Computed values

The (010) face of PbSnS2 (#38) (10.3 Å film) was studied in r²SCAN (remark: doubtful), where its computed smallest direct gap equals 1.405 eV.
Within PET-MAD-S 1.6+D3(BJ) (machine-learned potential), HfZrCl8 (#3) is found to have a bulk modulus of 12 GPa.